compound & symmetry & method & lowest crystal-field (d-d) exciton energy calculated with the BSE [eV] \\
\hline
double perovskite Ba$_2$NiMoO$_6$ & - & the spin-polarised Bethe-Salpeter equation (on G0W0's levels from HSE06) & 1.12 \\
MgV$_2$O$_5$ & Cmcm & the spin-polarised Bethe-Salpeter equation (on G0W0's levels from HSE06) & 1.37 \\